ordered NaBr0.5Cl0.5 in Cmmm was studied in MS1 (remark: doubtful: the cell and its end members may not have kept one structure), where its energy of mixing from NaBr and NaCl in the P42/mnm structure equals 2.647 meV/atom.